Simulation summary

Q: What does RPBE give for magnesium incorporated on the aluminum sublattice in tetragonal niobium trialuminide [No. 139] (Al on 2b sites, Al3Ti prototype (D0_22)) (remark: not checked against measurements)?
A: The defect formation energy relative to the lowest-energy Mg site at the Al-rich limit where a native defect becomes spontaneous is 0.96 eV, the defect formation energy relative to the lowest-energy Mg site at the Nb-rich limit where a native defect becomes spontaneous is 0.00 eV and the E_f − E_f,min for Mg sites at mid-range chemical potentials is 0.00 eV.

Task: estimate the PBE0-D3(BJ) on r²SCAN+rVV10 geometries result for the reaction Al-N + HF → Al-F + H-N of one molecule with one Al-N bond in a-AlN (single representative site, r(Al–N) = 1.9 Å, 4 N on the attacked Al, 4 Al on the leaving N, angles to the bond 112°/116°/121°) (remark: a learned potential made the glass; the molecule falls apart with no barrier; the attacked bond doesn't fully break).
Answer: calculated band gap Eg of the simulation cell (Γ point, product) 4.53 eV

Task: estimate the RPBE on rescaled rev-vdW-DF2 geometries result for substitutional Cu at a site 3.1 Å below the W(100) surface (remark: the same calculation in rev-vdW-DF2 missed its lab check on pure metals).
Answer: formation energy of substitutional Cu on the W site (referenced to the elemental solids) 1.51 eV and impurity segregation energy, E(this site) − E(same site type 4.6 Å deep) -0.11 eV

Q: What does PBEsol on r²SCAN+rVV10 geometries give for a free-standing (111) film of 5 cation layers cut from monoclinic (P21/c) ZrO2 (2×1 cell, bare) (remark: not checked against measurements)?
A: The γ_surf (mean of both faces) is 1.28 J/m2, the energy with respect to the bulk monoclinic (P21/c) phase is 395.4 meV per cation and the absolute vacuum-level difference between the two surfaces is 0.00 eV.

Task: estimate the optB86b-vdW on r²SCAN geometries result for zirconium diffusion by exchange with a vacancy in tetragonal titanium trialuminide [No. 139] (Al-substitutional, in a pair with V_Al, rich limits at Δμi = 0 or zero vacancy formation energy, whichever is reached first, without other compounds) (remark: the same calculation in r2SCAN missed its lab check; an upper bound; diffusion in real samples may be far faster).
Answer: activation energy for diffusion including vacancy formation in the titanium-rich limit 2.83 eV and activation energy for diffusion including vacancy formation in the aluminum-rich limit 3.37 eV

Q: What does r²SCAN+rVV10//rev-vdW-DF2 give for the carbon-depositing step CCC* → C2* + C* on silicon-terminated Mo₃Si(110) (remark: the same calculation in rev-vdW-DF2 missed its lab check)?
A: The forward activation barrier from the adsorbed reactant is 1.30 eV.

Q: What does RPBE//rev-vdW-DF2 give for the elementary step SiFI₃* → SiFI₂* + I* on the Si-terminated (011) surface of MnP-type RhSi (axes b < a < c) (remark: no saddle, as the path falls straight to the products; the reactant is unbound in this method, so this means little)?
A: The E_max(proposed path) − E(adsorbed reactant) is 0.03 eV.

Task: estimate the DFT (r2SCAN) result for chlorine incorporated on the silicon sublattice in FeSi-type ruthenium monosilicide [No. 198].
Answer: nearest-neighbor Cl-Ru distance (charge state +1) 2.28 Å, off-center displacement of Cl (charge state +1) 0.21 Å, nearest-neighbor Cl-Ru distance (charge state 0) 2.27 Å and off-center displacement of Cl (charge state 0) 0.23 Å

Task: estimate the r²SCAN+rVV10 result for an unsupported (010) nanosheet comprising 6 cationic layers of orthorhombic Pca21-HfO₂ (polar direction c, surface excess of 1 O per 26 Å² on each side, as peroxo species) (remark: not checked against measurements).
Answer: surface stress along the 5.04 Å cell edge (tensile positive) 3.89 N/m, surface stress σs perpendicular to the 5.04 Å cell vector (negative if compressive) 3.84 N/m and absolute shear surface stress along the 5.04 Å lattice vector 3.40 N/m

Task: estimate the r²SCAN ΔSCF on r²SCAN+rVV10 geometries result for an O atom (in C3H7Cl2HfO; bonded to C and Hf) of the adsorbed product of the step O-HfCl3* + iPrOH → O-HfCl2(OiPr)* + HCl (earlier: HfCl4 binds at O-H and loses Cl as HCl) on (101) face of alpha-cristobalite SiO₂ carrying 4.9 hydroxyls per square nanometre as single silanols (surface coverage 0.61 nm⁻²) (remark: its lab check passed, but had no case like this; the product may have lower forms).
Answer: O 1s core-level binding energy (CLBE, from the surface's pre-adsorption vacuum level, aligned to one measured peak) 536.98 eV, EB(O 1s) − EB(substrate O 1s) -0.99 eV, initial-state component of the O 1s binding energy shift with respect to the substrate line -0.27 eV and relaxation contribution to the O 1s chemical shift with respect to the substrate peak -0.72 eV

Task: estimate the r²SCAN+rVV10 result for the reaction Al(CH3)3(g) + H* → Al(CH3)2* + CH4(g) (exchange with a surface group; the two bonds swap partners) at a surface C atom at a step's edge on H-covered (0001) surface of the 4H polytype of SiC, with bilayer steps (2.62 nm² slab cell) (remark: not checked against measurements).
Answer: forward reaction barrier from the adsorbed state 1.80 eV, transition state energy with respect to the isolated reactants 1.31 eV, reverse barrier from the adsorbed products 2.06 eV and max(Ej − Ei) over all states i and later states j of the reaction path, including the desorbed state 1.80 eV

Q: What does RPBE give for a perfect crystal of C11b WSi2 (pulled normal to (101) at 0 K with the lateral lattice held and no shear, in its smallest cell, which allows no slip, tension positive)?
A: The normal stress σ at a strain of 30% is 30.6 GPa.